Computed values

With GFN1-xTB (tight binding), we obtain for Sn9Si (R3m) (remark: without LO-TO splitting) a highest-frequency Γ mode without LO–TO splitting of 327 1/cm. Calculations on cubic Laves phase LaMg₂ with hybrid DFT (HSE06) yield a density of states N(E) averaged over approximately EF ± 0.2 eV of 0.723 states/eV per atom. With DFT (r2SCAN), we obtain for delafossite CuAlO2 (R-3m) (+2% uniaxial strain along [0001], other dimensions held) an energy relative to the unstrained structure of 6.871 meV per atom and a uniaxial normal stress (compression negative) of 11.27 GPa. With BEEF-vdW, we obtain for CdHg₅Te₆ (P3m1, #156) (uniaxial strain ε = +1.6% along [0001]) a lowest zone-center optical phonon frequency (negative if imaginary) of 13.60 1/cm.